Simulation summary

Crystal  Symmetry  Case  Functional  Remark  Result
Pt3Al  Pm-3m, No. 221  -  DFT-LDA  -  density of states within about 0.2 eV of the Fermi level 0.649 states/eV per atom; mean Fermi velocity 3.954 10⁵ m/s
PtAu5  Cmmm, No. 65  -3.6% biaxial strain in the (100) plane, other dimensions held  DFT (PBEsol)  without LO-TO splitting  highest zone-center phonon 198 cm-1